Calculated properties

transition-state theory on r2SCAN+rVV10 run on amorphous SiO₂ with 4.1×10¹⁴ OH/cm², reaction [C4H12NSi]* + Ru(C6H6)(chd) → [C4H12NSi]Ru(C6H6)* + chd (Ru(C6H6)(chd) = (benzene)(1,3-cyclohexadiene)ruthenium) at a full inhibitor layer of bis(dimethylamino)dimethylsilane (bound by SiMe2(NMe2)2 + H* → SiC4H12N* + C2H7N; 2.1 per nm²), 1.45 nm² cell, gas at 10 Pa (remark: not checked against measurements; from a constrained structure, not a true saddle; one patch of a glass that a learned potential made; the slab has a lower form; the true top may be higher; with estimated vibrations) finished: log10(ν / s⁻¹) of the reaction out of the adsorbed state at 250 °C = 12.5, log10 of the rate constant from the adsorbed state in s⁻¹ at 250 °C = -18.6
r2SCAN with HSE06 band edges run on HfO2 [Pca21], P on Hf's site, in the growth that favours it most, with chemical potentials relative to the elements of 0 eV for P and -4.22 eV for Hf (remark: not checked against measurements) finished: defect formation energy at the valence band maximum (q = +1) = 0.05 eV, defect formation energy at the valence band maximum (q = 0) = 3.58 eV, defect formation energy at the valence band maximum (q = -1) = 6.49 eV, E_form (EF at midgap) = 3.09 eV
LC-ωPBE-D3(BJ)/SMD//B3LYP-D4 with no outer waters run on aqueous conversion of [TiCl(OH)3(H2O)2] (distorted octahedral, singlet) to [TiCl(OH)3] (tetrahedral, singlet), balanced by liquid water (remark: not checked against measurements) finished: standard Gibbs free energy change at 25 °C = -8.2 kJ/mol
rev-vdW-DF2 run on an adlayer of atomic F on Al/Rh-terminated RhAl(110), 1.01 nm² cell (remark: the surface itself rearranges; may be far too high, as forms that rebuild the surface were set aside) finished: surface work function at 11.9 adsorbates/nm² = 6.58 eV, average Bader charge per adsorbate at a coverage of 11.9 nm⁻² = -0.86 e